Calculated properties

Formula, System, Method, Remark, dTS(Mo–Br) of the bond cleaved in the reaction [Å], Lower limit of the transition-state imaginary frequency [cm^-1], "ZPE correction to the transition-state energy, relative to the separated reactants [eV]"
bare (001) face of TiSi2 in the C54 structure (Strukturbericht notation), "reaction MoO2Br2 → MoO2* + Br* + Br* (in which further bonds part too), 1.57 nm² surface unit cell", r²SCAN+rVV10, its electronic state is in doubt; other bonds change too; the slab has a lower form, 2.94, 76, 0.01